hybrid DFT (HSE06) gives Na substituting for Mg in ordered Mg<sub>0.5</sub>Zn<sub>0.5</sub>O in Pmc2<sub>1</sub>, No. 26 (an ordered alloy) a distance from the Na atom to its nearest neighbour, O (charge +1) of 2.11 Å, a displacement of the Na atom from the lattice site (charge +1) of 0.49 Å, a distance from the Na atom to its nearest neighbour, O (charge 0) of 2.14 Å, a displacement of the Na atom from the lattice site (charge 0) of 0.06 Å, a distance from the Na atom to its nearest neighbour, O (charge -1) of 2.17 Å and a displacement of the Na atom from the lattice site (charge -1) of 0.02 Å.